rhombohedral Sc₅Te₄Se₄ [R3m, No. 160], (01-15) slab / r2SCAN+rVV10 / surface formation energy: 0.58 J/m2
tetragonal ordered Hg₀.₅Cd₀.₂₅Zn₀.₂₅S [I-42m, No. 121] / HSE06 hybrid DFT / theoretical band gap: 1.37 eV